At the HSE06 on r2SCAN+rVV10 geometries level, a vacancy of O at the head-to-tail 90° domain wall on (011) in polar orthorhombic (Pca21) Hf0.5Zr0.5O2 (a twin that exchanges b and c, by the operation (a,c,b), cations ordered in planes that alternate along a, charge 0, defect at (0.25, 0.75, 0.75) of the non-polar parent's cell, 3-fold O site, one defect per 75 Å² of wall) (remark: not checked against measurements) shows a defect energy offset between the two domains, magnitude of 0.002 eV. At the HSE06 on r2SCAN+rVV10 geometries level, N substituting for O at the 180° domain wall on (010) in ferroelectric orthorhombic (Pca2_1) HfO2 (with the tetragonal pattern kept and the polar layers in register, at -2% biaxial strain across the polar axis, charge -1, defect at (0.25, 0.75, 0.25) of the non-polar parent's cell, 3-fold O site, one defect per 52 Å² of wall) (remark: not checked against measurements; uncorrected for its images' field, which can attract the wall) shows a defect energy offset between the two domains, magnitude of 0.001 eV.